First-principles data

- α-arsenic telluride, point defect Zr_Te (site 1 of 3), 1 in 18: r2SCAN+rVV10 (remark: doubtful) substitution energy -0.21 eV